Calculated properties

adsorbed PH$_3$ on Al-terminated Ni$_2$Al$_3$(10$\bar{1}$1) by rev-vdW-DF2 → minimum adsorbate–surface P–Al distance 2.49 Å, largest P-H bond length inside the adsorbate 1.43 Å